Calculated properties

| formula | space group | theory | direct-transition absorption onset at α = 1 × 10⁴ cm⁻¹ [eV] | calculated absorption onset energy minus bandgap [eV] | direct-transition absorption onset at α = 10 × 10⁴ cm⁻¹ [eV] | α_direct at λ = 589 nm [per μm] | ideal solar cell efficiency for a 0.5 μm thick absorber with direct absorption only [%] |
|---|---|---|---|---|---|---|---|
| rhombohedral strontium hexafluorozirconate | #166 | r2SCAN shifted to the HSE06 gap | 8.81 | 0.20 | 8.93 | 0.00 | 0.0 |
| tetragonal Ca3Fe2Hf2SiO12 | #142 | r2SCAN+U shifted to the HSE06 gap | 4.43 | 0.05 | 4.82 | 0.00 | 0.0 |